{"compound": "reaction Ru(CH3)Cp(CO)2* + H* → RuCp(CO)2* + CH4* on Ru(0001)", "method": "rev-vdW-DF2", "remark": "this method missed its lab check; the path may rise further; only an estimate, as no saddle converged", "barrier height from the separately adsorbed reactants [eV]": 1.27}
{"compound": "MoF6* + AlH2* → MoF5* + AlH2F* on Mo(110)", "method": "RPBE//rev-vdW-DF2", "remark": "an adsorbed state has a lower form, perhaps behind a barrier; a lower path, on which other bonds change too, may exist; only an estimate, as no saddle converged", "barrier height from the separately adsorbed reactants [eV]": 0.06}